Compound  Symmetry  System  Method  Remark  Result  experiment
NaPt2S3  R-3m  on the lattice of NaPt2Se3  HSE06  -  theoretical minimum vertical band gap 1.891 eV  -
Ta<sub>3</sub>W<sub>2</sub>  R-3m, no. 166  -  OFR2  -  atomic volume 16.9 Å^3/atom  -
Ba<sub>3</sub>SrCa<sub>4</sub>Sb<sub>4</sub>  Amm2, no. 38  -  r²SCAN  -  density ρ 4.277 g/cm³; average nearest-neighbor distance 3.431 Å; a 7.050 Å; b-axis lattice constant 7.051 Å; lattice constant c 17.91 Å; mean nearest-neighbour (NN) distance of strontium for a coordination number of 13 3.980 Å  -
orthorhombic ZnSiN<sub>2</sub>  -  -1% equibiaxial strain in (001)  HSE06+BSE  -  refractive index at 589 nm including excitonic effects 2.289  ZnSiN2 (Pna21): refractive index = 2.205 (film, at 676.4 nm, along c, TE max guided mode, assumed to be n_z)
CaLa<sub>2</sub>TiO<sub>6</sub>  R3, no. 146  -  PBEsol+U  -  theoretical minimum vertical band gap 3.867 eV  -
NbReS3Se  P3m1  -  LDA  -  total magnetic moment per atom 0.00 μ_B/atom  -
InAl<sub>2</sub>SbAs<sub>2</sub>  Immm, no. 71  -  PBEsol  -  atomic volume 21.5 Å^3/atom  -
Nb<sub>2</sub>Ru<sub>2</sub>CN  Pm, no. 6  at the lattice parameters of Mo<sub>2</sub>Ru<sub>2</sub>CN  HISS  -  electronic DOS in a window of about ±0.2 eV centered on the Fermi energy 0.420 states/eV per atom  -
Na<sub>4</sub>AuBr<sub>3</sub>  Cmmm, no. 65  -  PBEsol  -  lowest zone-center optical phonon frequency (negative if imaginary) 33.48 1/cm; mean clamped-ion dielectric constant 3.627; polarization-averaged long-wavelength refractive index 1.905  -
ordered SnS<sub>0.25</sub>Se<sub>0.75</sub>  R-3m, no. 166  under uniaxial strain of -1.2% in the [1-100] direction  r²SCAN  -  elastic strain energy 0.743 meV atom⁻¹; σ<sub>uniaxial</sub> (tensile > 0) -0.742 GPa  -
L12 AuPd3  Pm-3m  -  PET-OMat-S (machine-learned potential)  without LO-TO splitting  highest optical phonon frequency at Γ 194 1/cm  -
ScAlBi2O6  Cm  -  PBEsol  -  directional harmonic mean hole mass ⟨1/m<sub>h</sub>*⟩⁻¹ 3.066 mₑ; highest phonon frequency at q = 0 for the cell used in the calculation 591.8 1/cm  -
Rb<sub>2</sub>HfBr<sub>4</sub>I<sub>2</sub>  C2/m, no. 12  -  AM05  -  atomic volume 40.8 Å^3/atom  -
Fr<sub>2</sub>KBiH<sub>2</sub>F<sub>4</sub>  I4/mmm, no. 139  -  r2SCAN+D3(BJ)  -  formation energy per atom -1.90 eV atom⁻¹  -
CaCrMnP2  I-4m2  -  LDA  doubtful: it includes the strain energy of another functional's geometry  formation energy per atom -0.79 eV atom⁻¹  -
Au<sub>3</sub>SbSeTe<sub>3</sub>  R3m, no. 160  -  LDA  -  electronic DOS in a window of about ±0.2 eV centered on the Fermi energy 0.572 states/eV per atom  -